{"formula": "C₄H₈Cl₂GeO₂", "sg": "C2/c, monoclinic", "xc": "r2SCAN+rVV10", "quadrupole coupling size (O) [MHz]": 11.0, "highest NQR line (O) [MHz]": 3.01, "field gradient Vzz (Cl) [×10²¹ V/m²]": 14.4, "field gradient's asymmetry (Cl)": 0.05, "quadrupole coupling size (Cl) [MHz]": 28.4, "highest NQR line (Cl) [MHz]": 14.2}
{"formula": "LaSb₂Sr₂", "sg": "P3̄m1, trigonal", "xc": "r2SCAN+rVV10", "quadrupole coupling size (Sr) [MHz]": 14.8, "highest NQR line (Sr) [MHz]": 2.47, "field gradient Vzz (Sb) [×10²¹ V/m²]": 5.22, "field gradient's asymmetry (Sb)": 0.00, "quadrupole coupling size (Sb) [MHz]": 68.6, "highest NQR line (Sb) [MHz]": 20.6}
{"formula": "O₃PdSr", "sg": "R3̄c, rhombohedral", "xc": "r²SCAN", "quadrupole coupling size (O) [MHz]": 10.9, "highest NQR line (O) [MHz]": 3.18}
{"formula": "CuRhY", "sg": "Cmcm, orthorhombic", "xc": "r²SCAN", "quadrupole coupling size (Cu) [MHz]": 29.0, "highest NQR line (Cu) [MHz]": 14.5}
{"formula": "As₂Fr₂MnNa", "sg": "Ibam, orthorhombic", "xc": "r2SCAN+rVV10", "quadrupole coupling size (As) [MHz]": 35.3, "highest NQR line (As) [MHz]": 19.8}
{"formula": "CsIrZnH6", "sg": "P312", "xc": "r²SCAN", "quadrupole coupling size (Zn) [MHz]": 33.1, "highest NQR line (Zn) [MHz]": 9.93, "field gradient Vzz (H) [×10²¹ V/m²]": 1.27, "field gradient's asymmetry (H)": 0.26, "quadrupole coupling size (H) [MHz]": 0.088, "highest NQR line (H) [MHz]": 0.071}
{"formula": "C₂CuGaV₄", "sg": "P6̄m2, hexagonal", "xc": "r²SCAN", "quadrupole coupling size (Ga) [MHz]": 53.8, "highest NQR line (Ga) [MHz]": 26.9, "field gradient Vzz (C) [×10²¹ V/m²]": 0.09, "field gradient's asymmetry (C)": 0.00}
{"formula": "CaPbRb₂Sb₂", "sg": "Ibam, orthorhombic", "xc": "r2SCAN+rVV10", "quadrupole coupling size (Ca) [MHz]": 1.12, "highest NQR line (Ca) [MHz]": 0.232, "field gradient Vzz (Pb) [×10²¹ V/m²]": -7.84, "field gradient's asymmetry (Pb)": 0.20, "field gradient Vzz (Sb) [×10²¹ V/m²]": 17.6, "field gradient's asymmetry (Sb)": 0.95}
{"formula": "Bi2Cu2InO4Te2", "sg": "I4/mmm", "xc": "r2SCAN+rVV10", "quadrupole coupling size (Cu) [MHz]": 2.74, "highest NQR line (Cu) [MHz]": 1.37, "field gradient Vzz (In) [×10²¹ V/m²]": -0.06, "field gradient's asymmetry (In)": 0.00, "quadrupole coupling size (In) [MHz]": 1.08, "highest NQR line (In) [MHz]": 0.180}
{"formula": "NbNiCu", "sg": "Immm", "xc": "r²SCAN", "quadrupole coupling size (Ni) [MHz]": 4.91, "highest NQR line (Ni) [MHz]": 2.65, "field gradient Vzz (Cu) [×10²¹ V/m²]": 1.93, "field gradient's asymmetry (Cu)": 0.60, "quadrupole coupling size (Cu) [MHz]": 10.3, "highest NQR line (Cu) [MHz]": 5.44}
{"formula": "CaPtGaSn", "sg": "Cmc21", "xc": "r²SCAN", "quadrupole coupling size (Ga) [MHz]": 31.1, "highest NQR line (Ga) [MHz]": 15.5, "field gradient Vzz (Sn) [×10²¹ V/m²]": 8.06, "field gradient's asymmetry (Sn)": 0.37}
{"formula": "CrGaSe₈V₃", "sg": "R3m, rhombohedral", "xc": "r²SCAN", "quadrupole coupling size (Cr) [MHz]": 1.21, "highest NQR line (Cr) [MHz]": 0.606, "field gradient Vzz (V) [×10²¹ V/m²]": 2.41, "field gradient's asymmetry (V)": 0.90, "quadrupole coupling size (V) [MHz]": 3.03, "highest NQR line (V) [MHz]": 0.592}
{"formula": "ordered Mg₀.₅Zn₀.₅In", "sg": "R3̄m, rhombohedral", "xc": "r²SCAN", "quadrupole coupling size (Zn) [MHz]": 11.6, "highest NQR line (Zn) [MHz]": 3.47, "field gradient Vzz (In) [×10²¹ V/m²]": -13.1, "field gradient's asymmetry (In)": 0.00, "quadrupole coupling size (In) [MHz]": 245, "highest NQR line (In) [MHz]": 40.9}
{"formula": "K₂Se₂TeTi", "sg": "Cmcm, orthorhombic", "xc": "r2SCAN+rVV10", "quadrupole coupling size (Ti) [MHz]": 14.0, "highest NQR line (Ti) [MHz]": 2.83, "field gradient Vzz (Te) [×10²¹ V/m²]": -2.06, "field gradient's asymmetry (Te)": 0.54, "field gradient Vzz (Se) [×10²¹ V/m²]": 4.25, "field gradient's asymmetry (Se)": 0.99}
{"formula": "O₈RbS₂V", "sg": "P3̄, trigonal", "xc": "r2SCAN+U", "quadrupole coupling size (V) [MHz]": 9.36, "highest NQR line (V) [MHz]": 2.01, "field gradient Vzz (S) [×10²¹ V/m²]": -3.03, "field gradient's asymmetry (S)": 0.00, "quadrupole coupling size (S) [MHz]": 5.08, "highest NQR line (S) [MHz]": 2.54}
{"formula": "HfInRh", "sg": "P6̄2m, hexagonal", "xc": "r²SCAN", "quadrupole coupling size (In) [MHz]": 196, "highest NQR line (In) [MHz]": 32.5}